DFT results

We ran transition-state theory on r2SCAN+rVV10 on the reaction O-Ru(C5H5)* + O3 → O-Ru(C5H5O3)* (oxidant's insertion; following O-H* + RuCp2 → O-Ru(C5H5)* + CpH; the grafted Ru is bonded to one O and one OH of the surface) on hydroxylated (101) surface of α-cristobalite SiO2, 4.9 OH nm⁻², all single silanols (1.63 nm² surface cell) (remark: not checked against measurements; a barrierless path may exist; a spin crossing wasn't calculated; its electronic state is in doubt; one determinant describes ozone poorly; the surface has already gained unpaired spins) and found that its log10 k (s⁻¹) for barrier crossing from the adsorbed state, 100 °C is 2.8, its log10 k (s⁻¹) for barrier crossing from the adsorbed state, 200 °C is 5.0, its log10 k (s⁻¹) for barrier crossing from the adsorbed state, 300 °C is 6.5 and its log10 k (s⁻¹) for barrier crossing from the adsorbed state, 400 °C is 7.5.